We ran hybrid DFT (HSE06) on a threefold-coordinated Ga atom with one dangling bond and three N neighbours, near the interface between SiO2 and the polar faces of Al0.25Ga0.75N (0.6 Å into the Al0.25Ga0.75N from interface 1, the metal face, (0001), of Al0.25Ga0.75N against SiO2, total charge +1, reaction: Ga-H + H on an anion → bare Ga + H2) (remark: one path at one site in one model; not checked against measurements) and found that its energy of the transition state relative to the neutral dangling bond alone, H2 in the gas and a hole at the valence edge of Al0.25Ga0.75N is -2.97 eV and its energy of the final state relative to the neutral dangling bond alone, H2 in the gas and a hole at the valence edge of Al0.25Ga0.75N is -3.09 eV.

We ran HISS on an N(Al)3 dangling-bond defect near the Al0.25Ga0.75N(0001)/Al2O3 interface (1.1 Å into the Al0.25Ga0.75N from interface 2, the N face, (000-1), of Al0.25Ga0.75N against Al2O3, total charge +1, reaction: among the atoms of N-H + H on an anion, a step that breaks N-H, Al-O and O-H and forms N-H and O-H) (remark: one path at one site in one model; a more direct path may be much lower; not checked against measurements) and found that its energy of the transition state relative to the neutral dangling bond alone, H2 in the gas and a hole at the valence edge of Al0.25Ga0.75N is -3.52 eV.